Computed values

[HSE06] L12 TiAl3 in Pm-3m, Pb substituting for Al, 1 in 24: average DOS within approximately ±0.4 eV of the Fermi level = 0.460 states/eV per atom
[HISS+SOC] Na4UO5 in I4/m, #87, (001) slab, 6.9 Å film: electron affinity = 1.04 eV
[r2SCAN] Si4C in R-3m, #166, (11-20) slab, 5.2 Å film: average DOS within approximately ±0.2 eV of the Fermi level = 0.165 states/eV per atom
[SOGGA] TaAs in P63/mmc, (10-10) surface, 11.6 Å film: calculated bandgap energy = 0.00 eV